DFT results

At the HSEsol level, the (100) surface of Sc2Te3 [Fddd] (4.1 Å film) (remark: doubtful: it includes the strain energy of another functional's geometry) shows a surface energy per unit area of 0.63 J/m2.
At the LDA level, the In4AlPAs4(100) surface [I-4m2, no. 119] (thickness t = 6.3 Å) (remark: doubtful: it includes the strain energy of another functional's geometry) shows a surface energy per unit area of 0.75 J/m2.
According to PET-MAD-S 1.6 (machine-learned potential), the LiTaIrAl(110) surface [F-43m, no. 216] (thickness t = 19.4 Å) has a surface energy per unit area of 1.94 J/m2.
According to HSE, the Ta5Rh(010) surface [Cmmm, no. 65] (thickness t = 6.8 Å) (remark: doubtful: it includes the strain energy of another functional's geometry) has a surface energy per unit area of 3.12 J/m2.